With HSE06, we obtain for a Si vacancy near the interface of SiO2 on Si(001) (model 3) (4.8 Å into the Si from interface 2, at a site bonded to 4 Si) (remark: one site in one model; shallow levels aren't counted; a nearby site is lower; a lower state of another sort isn't counted; the defect moves or rebonds away from this site) a preferred charge state for a Fermi level at the Si valence-band edge of 1 e and a stable defect charge at the n-type limit of the Si gap (EF = E_CBM) of -1 e.